Calculated properties

Task: estimate the LDA+SOC result for a (100)-oriented SrPdMnGe2 surface (space group I-4m2, #119) (film thickness 4.3 Å).
Answer: computed band gap 0.00 eV

Q: What does r2SCAN+D3(BJ) give for Mg substituting for Li in LiN3 (space group C2/m) (1 in 12) (remark: doubtful: the moment doesn't fit the electron count, so bands are partly filled on this k-mesh)?
A: The M_tot per cell is 0.875 Bohr magnetons and the maximum local spin moment is 0.040 Bohr magnetons.

Q: What does r2SCAN give for a neutral vacant Co site (VCo) (site 2 of 6) in NbWMo2Co12 (space group Imm2, #44) (32-atom cell, μi = μi(pure element)) (remark: doubtful)?
A: The ΔEf is 1.85 eV.

Task: estimate the r2SCAN result for KNbO3 (space group Amm2).
Answer: electron effective mass 0.53 m₀